First-principles data

Crystal & Symmetry & Case & Functional & Remark & Result \\
\hline
amorphous In-Ga-Zn oxide (In:Ga:Zn = 1:3:2) & - & Ga atom (bonded to 5 O at 1.87 to 2.02 Å), defect-free, quenched sample 8 & r2SCAN meta-GGA & such values missed their lab check; a learned potential made the glass & ⁷¹Ga quadrupole coupling constant (C_Q) 9.8 MHz; quadrupolar asymmetry 0.73 \\
the reaction SiH2I2* → SiH2I* + I* on Si-terminated TaSi2(10-12) precovered with 7.9 CH3 per nm² & - & 1.53 nm² cell & harmonic transition-state theory on RPBE//rev-vdW-DF2 & the layer has a lower arrangement that the search missed; the surface itself rearranges; a lower path, on which other bonds change too, may exist; the barrier may be too low, as DFT didn't follow the whole path & decadic logarithm of the reactive sticking coefficient at 300 °C in the absence of blocking by the layer -30.6 \\
zinc-blende ZnS & - & point defect Hf$_{\mathrm{Zn}}$ & r²SCAN with HSE06 band edges & - & no-phonon line energy for hole trapping by the defect in charge state +1 2.16 eV; E$_{rel}$ (h⁺ capture at q = +1) 0.32 eV; average vibrational quantum for hole capture by a center of charge +1 32 meV; HR factor S, lower limit (h⁺ capture, charge state +1) 9.7; classical NMP hole-capture barrier (initial charge state +1) 2.69 eV; luminescence band width at 300 K for capture of a hole by the defect with charge +1 0.32 eV \\
gas-phase reaction Al(CH3)3 + Si(NH2)(OSiH3)3 → Al(NHSi(OSiH3)3)(CH3)2 + CH4 & - & second reactant: a molecular model of an amino group on oxide; surface modeled: silicon oxynitride & ωB97M-V//ωB97X-D3(BJ) & not checked against measurements; the new group bends back onto the metal, which a surface may not allow & Δ$_{r}$H(298 K) -131.9 kJ/mol; reaction Gibbs free energy (T = 100 °C, p = 1 bar) -107.3 kJ/mol; reaction Gibbs free energy (T = 200 °C, p = 1 bar) -100.9 kJ/mol; reaction Gibbs free energy (T = 300 °C, p = 1 bar) -94.5 kJ/mol; reaction Gibbs free energy (T = 400 °C, p = 1 bar) -88.1 kJ/mol \\
C-type Y$_{2}$O$_{3}$ & - & Ca$_{\mathrm{Y}}$–N$_{\mathrm{O}}$ complex, charge +3, C1 symmetry, local vibrational mode: the 3rd highest of 3, mostly of atoms other than the defect's N & r2SCAN meta-GGA & its lab check passed, but had no case like this & change in harmonic vibrational frequency on ¹⁵N labelling of the ¹⁴N atom of the defect -1.6 1/cm \\
zirconium adatom on copper (110) & - & - & r²SCAN+rVV10 & this method missed its lab check on barriers; the adatom is metastable, as it's lower once it enters or rearranges the surface & minimum activation energy for surface diffusion by hopping 0.067 eV; adatom migration barrier for hopping in the second most favorable direction 1.822 eV; activation barrier for atomic exchange between the adatom and the surface layer 0.071 eV \\
ZnSe & #216 & stretched along [111], otherwise unconstrained & DFT (PBEsol) & - & σ$_{true}$ (tension, ε = 13.8%) 10.6 GPa; σ$_{true}$ (tension, ε = 15%) 10.6 GPa; σ$_{true}$ (tension, ε = 16.2%) 10.4 GPa; σ$_{true}$ (tension, ε = 17.5%) 9.86 GPa \\
[Ge(C$_{6}$H$_{4}$NO$_{2}$)(OH)$_{3}$(H$_{2}$O)] in water & - & distorted octahedral, singlet, ligand bound by 1 carboxyl O and 1 ring N; ligand, in any protonation state: picolinate & B3LYP-D4/C-PCM with no outer waters & - & r(O–H) for the most positive H 0.972 Å; vibrational zero-point energy 417.6 kJ/mol; coordination number of Ge 6 \\
Ru(0001) (clean surface) & - & surface Ru atom (bonded to 9 Ru, and to C and Ru of the adsorbate; level with the adsorbate-free surface's top heavy atom) beside reacted Ru(EtCp)2 (rearranged), areal coverage of 0.99 per square nanometer & r²SCAN on r²SCAN+rVV10 geometries & other products may be lower & atoms-in-molecules (AIM) charge on Ru in the ground state 0.08 e; Bader charge on core-ionised Ru, counting the hole's positive charge -0.23 e \\
the 180° domain wall on (010) in polar orthorhombic (Pca21) Hf0.750Ce0.250O2 & - & with the tetragonal pattern reversed and the polar layers in register, which is locally Pbca, one random arrangement of 168 sites & r²SCAN on r²SCAN+rVV10 geometries & not checked against measurements & DW energy -6 mJ/m² \\
zinc blende ZnS doped with 41.7% Cd on the cation sites & - & no applied stress, one SQS realization with cell contents Zn$_{28}$Cd$_{20}$S$_{48}$ & HSE06 on r²SCAN+rVV10 geometries & this method missed its lab check & computed bandgap energy (counting any defect levels) 2.74 eV \\
Si$_{52}$N$_{56}$H$_{16}$ model of Si-rich a-SiN:H with 13% hydrogen content & - & reaction Si-Si + H2 → Si-H + H-Si of one molecule with one Si-Si bond, one 2.37 Å Si–Si bond chosen for a low-energy product, attacked Si bonded to 3 N and 1 Si, leaving Si bonded to 3 N and 1 Si at 98°, 98° and 117° to the bond & r²SCAN+rVV10 & barely checked against measurements; the glass is a bond-switching model; probably about 0.2 eV too low, to judge by coupled cluster on molecules; the highest of 2 saddles & relative TS energy ΔE$_{TS}$ (w.r.t. the gas-phase reactant and guest-free glass) 3.09 eV; activation energy relative to the molecule's lowest-energy state next to the bond 3.16 eV \\